| compound | space group | theory | magnetic moment [μB per atom] |
|---|---|---|---|
| AlRu₂GeSi | P4/mmm | r2SCAN meta-GGA | 0.00 |
| Zn₂MgF₆ | P4₂/mnm | DFT (PBEsol) | 0.00 |